{"formula": "PdCoSi₂", "sg": "P2₁", "xc": "LAK", "density of states within about 0.2 eV of the Fermi level [states/eV per atom]": 0.408}
{"formula": "V2IrRh", "sg": "Cmmm", "case": "+5.4% shear strain between [100] and [001]", "xc": "DFT-PBEsol", "density of states within about 0.2 eV of the Fermi level [states/eV per atom]": 0.773, "energy relative to the unstrained cell [meV/atom]": 9.577, "shear stress [GPa]": 4.333}
{"formula": "WPt4", "sg": "I4/m", "xc": "DFT (r2SCAN)", "density of states within about 0.2 eV of the Fermi level [states/eV per atom]": 0.810}
{"formula": "Hg₂PoTe", "sg": "P4/mmm", "xc": "HSE12", "density of states within about 0.2 eV of the Fermi level [states/eV per atom]": 0.436, "mean Fermi velocity [10⁵ m/s]": 8.174}
{"formula": "Ga₃InBAs₅", "sg": "R3m", "case": "at 6 GPa", "xc": "DFT-PBEsol", "remark": "doubtful: the average over energy may be far from the value at the Fermi level itself, and can even change the other way", "density of states within about 0.2 eV of the Fermi level [states/eV per atom]": 0.038}
{"formula": "PtIr3Al4", "sg": "Im-3m", "xc": "DFT (LDA)", "density of states within about 0.2 eV of the Fermi level [states/eV per atom]": 0.538}
{"formula": "LaIrAg", "sg": "Imma", "case": "on the lattice of LaIrCu", "xc": "DFT (r2SCAN)", "density of states within about 0.2 eV of the Fermi level [states/eV per atom]": 0.414}
{"formula": "IrB", "sg": "P6̄m2", "xc": "PBEsol+SOC", "density of states within about 0.2 eV of the Fermi level [states/eV per atom]": 0.392}